Computed values

formula; symmetry; functional; stiffness matrix element C44 [GPa]; ν_H; aggregate compressional wave velocity V_P [km s⁻¹]; aggregate shear-wave velocity V_S [km s⁻¹]; Debye temperature Θ_D from the average sound velocity [K]
CuGaGe; P4/nmm; PET-MAD-S 1.6 (machine-learned potential); 34.22; 0.342; 4.321; 2.116; 278.4